First-principles data

Q: What does optB88-vdW give for LiIn2Ag (P4/mmm) (remark: doubtful: it includes the strain energy of another functional's geometry)?
A: The energy of mixing from LiAg3 and LiIn3 in the Pm-3m structure is 8.317 meV/atom.